Calculated properties

LaCu2BiO2Te2 (P4mm), tin-for-bismuth substitution, site fraction 1/4 | PBEsol | D(E) averaged from about 0.4 eV below to about 0.4 eV above EF: 0.185 states/eV per atom
Ta2Ru5Co (P4/mmm) | WC (remark: doubtful: it includes the strain energy of another functional's geometry) | formation enthalpy: -0.18 eV/atom
alpha-cristobalite silica(1 0 1) surface, 8.2 Å thick | r2SCAN | average distance from each atom to its closest neighbor: 1.623 Å | vertical distance between the film's topmost and bottommost nuclei: 5.295 Å | closest atom–atom distance: 1.596 Å
MoCoPt14 (P4/mmm), neutral cobalt antisite on the platinum site (site 1 of 5), simulation box of 32 atoms | PBEsol+DMFT | highest long-lived on-site d-electron moment in the paramagnetic (PM) phase: 1.870 Bohr magnetons | maximum instantaneous local moment of a d shell: 2.033 Bohr magnetons